{"compound": "cubic TaN(100)/tetragonal InGaAs2(100) [zincblende (110)] interface", "method": "r²SCAN+rVV10", "shortest distance across [Å]": 2.69, "interface dipole [eV]": -1.68}
{"compound": "Ta(110) coating on HfO2(110) (polar orthorhombic hafnia structure)", "method": "r²SCAN+rVV10 with HSE06 band edges", "electron barrier [eV]": 2.08}
{"compound": "As in place of Si at the interface of NiSi2(001) on Si(001)", "system": "0.84×10¹⁴ per cm²", "method": "r²SCAN", "remark": "an idealized interface; this method failed its lab check", "segregation energy (from the interior of Si) [eV]": -0.28, "segregation energy (from the interior of NiSi2) [eV]": -0.71}
{"compound": "F as an interstitial at the interface of Ti(0001) on 4H-SiC(0001)", "system": "3.05×10¹⁴ per cm²", "method": "HSE06", "remark": "the cell has a built-in field; a lone dopant may differ; an idealized interface; the same calculation in r2SCAN failed its lab check on Si and Ge", "electron barrier [eV]": 1.06, "hole barrier [eV]": 2.08}
{"compound": "monoclinic HfZrO4(10-2)/face-centered cubic Pt(111) interface", "method": "r²SCAN+rVV10", "remark": "an idealized interface; this method failed its lab check", "inverse interface capacitance with relaxed ions [m²/F]": 0.7, "added equivalent oxide thickness with relaxed ions [Å]": 0.2}
{"compound": "rock-salt ThGe(100)/MAX-phase Ti2GaN(0001) interface", "method": "r²SCAN+rVV10", "work of separation [J/m²]": 3.13, "shortest distance across [Å]": 2.56, "contact potential [eV]": -0.98}
{"compound": "trigonal Ti6O(0001)/tetragonal InGaSb2(100) [zincblende (110)] interface", "method": "r²SCAN+rVV10", "remark": "this method failed a lab check: work of separation", "work of separation [J/m²]": 2.45}
{"compound": "Cu(001) coating on LiNbO3(11−20) (lithium niobate type)", "method": "r²SCAN+rVV10", "spacing [Å]": 1.66}
{"compound": "orthorhombic LaAsTe(001)/cubic ZnS(110) interface", "method": "r²SCAN+rVV10", "work of separation [J/m²]": 0.62, "shortest distance across [Å]": 2.60, "interface dipole [eV]": -0.51}
{"compound": "Ia-3 Lu2O3(110) on P-4m2 AlInAs2(112) [zincblende (110)]", "method": "r²SCAN+rVV10 with HSE06 band edges", "valence offset (film less substrate) [eV]": -2.24, "conduction offset (film less substrate) [eV]": 2.07}
{"compound": "Hg0.125Mg0.875S0.9375Se0.0625/GaAs (substrate: GaAs(110))", "method": "HSE06+SOC", "remark": "this method failed a lab check: barrier for electrons", "electron barrier from the first layer into the second [eV]": -0.038}
{"compound": "CuAu(101) on B-ended TiB2(0001) (aluminium diboride structure)", "method": "r²SCAN+rVV10", "work of separation [J/m²]": 3.19, "work of adhesion (at most twice the metal's surface energy) [J/m²]": 2.81, "contact angle [degrees]": 0, "spacing [Å]": 2.04}
{"compound": "I4/mcm Mo2B(101) on Fd-3m La2Zr2O7(110)", "method": "r²SCAN+rVV10 with HSE06 band edges", "remark": "this method failed a lab check: a barrier's change between two metals on one substrate", "electron barrier [eV]": 1.79, "hole barrier [eV]": 3.76}
{"compound": "orthorhombic PtF4(110) covered by cubic AlAs(110)", "method": "r²SCAN+rVV10 with HSE06 band edges", "valence offset (film less substrate) [eV]": 1.60, "conduction offset (film less substrate) [eV]": 0.28}
{"compound": "antifluorite K2Te(110)/tetragonal BaO2(001) interface", "method": "r²SCAN+rVV10", "work of separation [J/m²]": 0.30, "shortest distance across [Å]": 2.67, "interface dipole [eV]": 0.09}
{"compound": "YAl0.5In0.5O3/LaAl0.75In0.25O3 (substrate: LaAl0.75In0.25O3(001))", "method": "a dielectric-dependent hybrid+SOC", "hole barrier from the first layer into the second [eV]": -0.203, "computed first layer's gap [eV]": 6.483, "computed second layer's gap [eV]": 6.290}